DFT results

When MgZnGeS4 in I-4 is calculated with DFT (PBEsol) (remark: without LO-TO splitting), the maximum zone-center phonon frequency (no LO-TO splitting) is 383 cm⁻¹.